Computed values

We ran r²SCAN+rVV10 on La5BiSe4 (space group Immm) and found that its PDOS(E_F) of lanthanum 5d orbitals per eV per atom of La is 0.80, its PDOS(E_F) of lanthanum 4f orbitals per eV per atom of La is 0.19, its PDOS(E_F) of bismuth 6s orbitals per eV per atom of Bi is 0.004, its PDOS(E_F) of bismuth 6p orbitals per eV per atom of Bi is 0.12 and its PDOS(E_F) of selenium 4p orbitals per eV per atom of Se is 0.062.